DFT results

At the r²SCAN level, Ag2ZnSiSe4 (#7) (remark: doubtful) shows a hole effective mass (harmonic mean over directions) of 0.710 mₑ.

At the WC level, LaPtN (#131) shows a mean density of states in a window of roughly ±0.2 eV centred on EF of 0.506 states/eV per atom.

According to r²SCAN, ScGa2AlO6 (#148) has a conduction-band effective mass of 0.42 mₑ.

At the LDA (VWN) level, Hf3SnO8 (#215) shows a theoretical band gap of 3.89 eV.

At the r2SCAN+D3(BJ)-ATM level, ScPt2Ga (#194) shows a mean density of states in a window of roughly ±0.2 eV centred on EF of 0.551 states/eV per atom.

At the MACE-MPA-0 (machine-learned potential) level, Ba2AuP (#225) shows an incompressibility of 30 GPa.

According to QSGW, hexagonal diamond silicon (#194) (+3% biaxial strain in the (10-10) plane) has a theoretical direct band gap of 1.686 eV. Measurements on unstrained Si (phase not stated) find a smallest direct gap of 3.4 eV (4.2 K, at Γ point).

According to PBEsol, ZrHgSe2 (#166) has an incompressibility of 23 GPa.

According to PET-OMAD-S (machine-learned potential), Ba6Se3TeS2 (C2/m) has a min. optical phonon freq. at Γ (imag. as negative) of 43.64 cm⁻¹.

According to r2SCAN+rVV10, HfNb2Mn (#71) has a mean density of states in a window of roughly ±0.2 eV centred on EF of 0.750 states/eV per atom and a mean Fermi velocity ⟨vF⟩ of 4.133 10⁵ m/s.

According to PBEsol, SrCa2S3 (#164) has an elastic Debye temperature θD of 407.5 K.

At the r²SCAN level, TiOsAl2 (F-43m) shows a conduction-band effective mass of 0.37 mₑ.

According to r2SCAN+rVV10, SrGe2Cl6 (C2/m) has a min. optical phonon freq. at Γ (imag. as negative) of -85.61 cm⁻¹.

At the r2SCAN+D3(BJ) level, CsVOBrCl3 (#1) shows a theoretical band gap of 1.17 eV.

According to LDA, Al2PSb (I-42d) has a theoretical band gap of 1.14 eV.

According to PBEsol, Hf2AlO (#194) has an atomic volume of 15.2 A^3/atom.